formula; case; method; remark; thermochemical threshold energy at 0 K [eV]
gas-phase dissociative electron attachment e⁻ + InCl2(OMe) → InCl(OMe) + Cl⁻; -; B2GP-PLYP-D3(BJ)//ωB97X-D3(BJ); not checked against measurements; 0.13
gas-phase EI fragmentation pathway YCl2(NCO) + e⁻ → YCl(NCO) + Cl⁺ + 2e⁻; -; ωB97M-V//ωB97X-D3(BJ); not checked against measurements; 18.34
reaction SiH2Br(g) + e⁻ → SiH2⁺(g) + Br(g) + 2e⁻; -; ωB97M-V//ωB97X-D3(BJ); not checked against measurements; 11.89
gas-phase dissociative electron attachment e⁻ + SiF(NHMe) → SiF⁻ + NHMe; -; ωB97M-V//ωB97X-D3(BJ); not checked against measurements; 3.70
NH2⁺ + Cu(NH2) + 2e⁻ fragmentation channel of gas-phase Cu(NH2)2 under electron impact; -; r2SCAN-D4//ωB97X-D3(BJ); "not checked against measurements; the double hybrid and the other functionals disagree"; 14.20
gas-phase dissociative electron attachment e⁻ + HfH(NMe2)2 → HfH(NMe2)⁻ + NMe2; -; r2SCAN-D4//ωB97X-D3(BJ); not checked against measurements; 3.77
reaction C2F5I(g) + e⁻ → C2F5⁺(g) + I(g) + 2e⁻; parent molecule: pentafluoroiodoethane; B2GP-PLYP-D3(BJ)//ωB97X-D3(BJ); this method's mean absolute error is over its lab check's limit; 11.42
ion-pair production in the gas phase (e + SiH(OH)2 → SiH(OH)⁺ + OH⁻ + e); -; B2GP-PLYP-D3(BJ)//ωB97X-D3(BJ); not checked against measurements; 10.84
gas-phase dissociative ionization e⁻ + SiH3(iPr-amd) → SiH2(iPr-amd)⁺ + H + 2 e⁻; iPr-amd: N,N'-diisopropylacetamidinato; B2GP-PLYP-D3(BJ)//ωB97X-D3(BJ); not checked against measurements; 7.82
gas-phase negative ion formation via e⁻ + BCl2(NH3) → BCl(NH3) + Cl⁻; -; r2SCAN-D4//ωB97X-D3(BJ); not checked against measurements; 1.08
the gas-phase dissociative ionization e⁻ + MnH(CO)3 → Mn(CO)3 + H⁺ + 2 e⁻; -; PBE0-D3(BJ)//ωB97X-D3(BJ); "not checked against measurements; a ground state's spin is unsure"; 16.03
gas-phase ion-pair formation e⁻ + HfMe4 → HfMe3⁺ + CH3⁻ + e⁻; -; r2SCAN-D4//ωB97X-D3(BJ); not checked against measurements; 9.63